Within r2SCAN, with HSE06's ε∞, RuTiYO$_{6}$ (P1) is found to have a highest phonon frequency at Γ with the non-analytical term correction of 841 cm⁻¹ and a static birefringence of 1.34.
Within r2SCAN, with HSE06's ε∞, Gd5Sc3O12 (P1) is found to have a highest phonon frequency at Γ with the non-analytical term correction of 657 cm⁻¹.
VCaO$_{3}$ (Pnma) was studied in r2SCAN+U, with HSE06's ε∞, where its highest phonon frequency at Γ with the non-analytical term correction equals 973 cm⁻¹ and its refractive index for light polarised along the slowest principal axis equals 1.87.
Within r2SCAN+U, with PBEsol+U's ε∞, CrBe$_{15}$O$_{16}$ (P-4m2) is found to have a highest phonon frequency at Γ with the non-analytical term correction of 1097 cm⁻¹ and a spectral width with ε′ < 0 between 770 and 1250 cm⁻¹ of 234 cm⁻¹.